[PBEsol on r2SCAN+rVV10 geometries] MFM capacitor of P4mm-phase PbZr₀.₅Ti₀.₅O₃ (001) with its O-terminated RuO₂(101) top and bottom electrodes shorted, 11 cation planes thick, ending in (Zr,Ti)O2, ordered alloy, rutile RuO2 strained to fit the film, abrupt single-domain model (remark: the same calculation in r2SCAN+rVV10 missed its lab check; the electrode is strained by up to 5.5%; an electrode reconstructed; sensitive to spin; includes any change in the interface's bonding): change in the electron barrier on polarization switching (pointing away from the electrode minus toward it) = 1.04 eV